formula, space group, system, functional, remark, result
Rh4MnTi5 (101), P4/mmm, film thickness 5.8 Å, GGA-PBEsol, -, average nearest-neighbor distance 2.436 Å; extent of the slab's atomic coordinates along the surface normal 4.821 Å; shortest interatomic distance 2.256 Å
WSi2C3 (100), I-4m2, film thickness 4.7 Å, r²SCAN, -, surface energy σ 1.90 J/m2
Pd2Au2Bi, -, "(100) film, about 14 Å thick (on the ordered crystal's own axes)", HSE12, -, work function Φ 4.80 eV
CrSrF5, C2/c, -, DD-RSH-CAM, -, theoretical largest energy gap near the Fermi level 10.59 eV; theoretical HOMO-LUMO energy gap ΔEHL 10.59 eV; maximum local spin moment 2.916 Bohr magnetons
CaCu2O3, Pmmn, "Zr substituting for Ca, 1 in 8", SevenNet-0 (machine-learned potential), -, energy of substitution -1.93 eV
BiTaTi2, -, "slab cut parallel to the (110) plane, around 12 Å in thickness", HSE12s, -, work function Φ 4.22 eV
rhombohedral NiLaO3, -, "substitutional Te impurity at the Ni site, with 7.14% tellurium", PBEsol+DMFT, -, largest local d moment surviving at long times in the paramagnet 1.415 Bohr magnetons; maximum short-time (τ = 0) d-shell moment 1.663 Bohr magnetons
PdPt2RhSc4, R-3m, "substitutional Al impurity at the Pt site, 1 out of 8", PET-OMat-S (machine-learned potential), -, energy of substitution 1.70 eV
V5WRu4, P4/mmm, "(110) surface, 8.5 Å film", r²SCAN, -, surface energy σ 2.73 J/m2
La2CaTe3 (10-10), P-3m1, film thickness 7.8 Å, r²SCAN+SOC, -, surface energy σ 1.00 J/m2
NbZrCN, Pmm2, "substitutional O impurity at the N site (next to 4 Nb and 2 Zr), 1 out of 8", MACE-MPA-0 (machine-learned potential), -, energy of substitution -1.45 eV
AuRbSeS2 (001), C2/c, film thickness 13.7 Å, MS0, -, theoretical direct band gap 2.298 eV
Sn3Ca4GeN8, R-3m, "substitutional Sb impurity at the Sn site, 1 out of 6", HSE, -, theoretical largest energy gap near the Fermi level 2.087 eV; theoretical HOMO-LUMO energy gap ΔEHL 0.000 eV
MgLa2Ir3Ge4, C222, "Ga substituting for Ge (site 1 of 3), 1 in 12", GAM, doubtful: it includes the strain energy of another functional's geometry, energy of substitution 0.02 eV
Pt3HfSe8, P-3m1, "neutral vacant Se site (site 4 of 4), 36 atoms per supercell, pure elements as reference", SevenNet-l3i5 (machine-learned potential), doubtful: it includes the strain energy of another functional's geometry, formation enthalpy 0.93 eV
Pb5S3Te2 (010), R-3m, film thickness 6.5 Å, r²SCAN, -, valence band maximum below the vacuum level 4.35 eV